{"compound": "fcc Ir Σ11 (113)[1-10] symmetric tilt GB with O at the boundary", "system": "substitutional (Ir replaced), solute loading 1.17 atoms per nm²", "method": "PBEsol + Landauer transport", "remark": "the same calculation in r2SCAN missed its lab check on pure metals' clean boundaries; may not be converged", "additional specific resistance due to the solute [fΩ m²]": 0.074, "specific resistance (resistance × area) [fΩ m²]": 0.355, "mean electron reflection probability [%]": 42.1, "G/A (Landauer) [×10¹⁵ S/m²]": 1.187}
{"compound": "Si at the Σ3 (111)[1-10] symmetric tilt grain boundary (coherent twin) in fcc Cu", "system": "substituting for Cu, 6.02 solute atoms per nm²", "method": "r2SCAN + Landauer transport", "remark": "this method missed its lab check on pure metals' clean boundaries; the solute hardly binds there; the solute's site lies off the boundary plane; may not be converged", "additional specific resistance due to the solute [fΩ m²]": 0.189, "specific resistance (resistance × area) [fΩ m²]": 0.214, "mean electron reflection probability [%]": 19.2, "G/A (Landauer) [×10¹⁵ S/m²]": 0.9009}
{"compound": "P at the Σ5 symmetric tilt GB in bcc Mo with boundary plane (310) and tilt axis [001]", "system": "solute in interstitial positions, 1.27 per nm² of boundary area", "method": "PBEsol + Landauer transport", "remark": "the same calculation in r2SCAN missed its lab check on pure metals' clean boundaries; may not be converged", "additional specific resistance due to the solute [fΩ m²]": 0.078, "specific resistance (resistance × area) [fΩ m²]": 0.715, "mean electron reflection probability [%]": 47.5, "G/A (Landauer) [×10¹⁵ S/m²]": 0.6643}
{"compound": "Ru substituting for Cu at the (101)[010] symmetric tilt grain boundary in θ-CuAl2", "system": "1.08 solute atoms per nm²", "method": "r2SCAN + Landauer transport", "remark": "this method missed its lab check on pure metals' clean boundaries; a lower structure of the clean boundary exists; may not be converged", "additional specific resistance due to the solute [fΩ m²]": 0.095, "specific resistance (resistance × area) [fΩ m²]": 0.764, "mean electron reflection probability [%]": 42.7, "G/A (Landauer) [×10¹⁵ S/m²]": 0.5593}
{"compound": "Mn at the Σ5 (001) twist grain boundary in fcc Rh", "system": "substituting for Rh, 2.77 solute atoms per nm²", "method": "PBEsol + Landauer transport", "remark": "the same calculation in r2SCAN missed its lab check on pure metals' clean boundaries; what a magnetic solute adds depends strongly on the functional; may not be converged", "additional specific resistance due to the solute [fΩ m²]": 0.085, "specific resistance (resistance × area) [fΩ m²]": 0.506, "mean electron reflection probability [%]": 54.4, "G/A (Landauer) [×10¹⁵ S/m²]": 1.076}
{"compound": "Mn impurity at the hcp Ru (11-23)[1-100] symmetric tilt GB", "system": "substitutional (Ru replaced), solute loading 1.21 atoms per nm²", "method": "LDA + Landauer transport", "remark": "the same calculation in r2SCAN missed its lab check on pure metals' clean boundaries; what a magnetic solute adds depends strongly on the functional; may not be converged", "additional specific resistance due to the solute [fΩ m²]": -0.001, "specific resistance (resistance × area) [fΩ m²]": 0.644, "mean electron reflection probability [%]": 52.8, "G/A (Landauer) [×10¹⁵ S/m²]": 0.8203}
{"compound": "Al occupying Ni sites at a symmetric tilt boundary in CsCl-type NiAl (Σ = 5, boundary plane (210), tilt axis [001])", "system": "with 1.36 solute atoms per square nanometre", "method": "r2SCAN + Landauer transport", "remark": "this method missed its lab check on pure metals' clean boundaries; may not be converged", "additional specific resistance due to the solute [fΩ m²]": 0.072, "specific resistance (resistance × area) [fΩ m²]": 0.889, "mean electron reflection probability [%]": 47.5, "G/A (Landauer) [×10¹⁵ S/m²]": 0.5341}
{"compound": "RuAl (CsCl structure) Σ3 (112)[1-10] STGB containing Ag substituted for Al", "system": "with 4.59 solute atoms per square nanometre", "method": "LAK + Landauer transport", "remark": "the same calculation in r2SCAN missed its lab check on pure metals' clean boundaries; a lower, rearranged form isn't counted; the solute changed the boundary's structure; may not be converged", "additional specific resistance due to the solute [fΩ m²]": 0.62, "specific resistance (resistance × area) [fΩ m²]": 1.32, "mean electron reflection probability [%]": 64.2, "G/A (Landauer) [×10¹⁵ S/m²]": 0.4879}
{"compound": "Σ5 (210)[001] symmetric tilt grain boundary in L1_2-type Al3Sc doped with interstitial boron", "system": "with 2.68 solute atoms per square nanometre", "method": "LAK + Landauer transport", "remark": "the same calculation in r2SCAN missed its lab check on pure metals' clean boundaries; the solute changed the boundary's structure; may not be converged", "additional specific resistance due to the solute [fΩ m²]": 0.48, "specific resistance (resistance × area) [fΩ m²]": 2.05, "mean electron reflection probability [%]": 54.0, "G/A (Landauer) [×10¹⁵ S/m²]": 0.2640}
{"compound": "O at the Σ7 (321)[-111] symmetric tilt grain boundary in bcc W", "system": "interstitial, 5.32 solute atoms per nm²", "method": "PBEsol + Landauer transport", "remark": "the same calculation in r2SCAN missed its lab check on pure metals' clean boundaries; the solute changed the boundary's structure; may not be converged", "additional specific resistance due to the solute [fΩ m²]": 0.6, "specific resistance (resistance × area) [fΩ m²]": 1.70, "mean electron reflection probability [%]": 60.9, "G/A (Landauer) [×10¹⁵ S/m²]": 0.3579}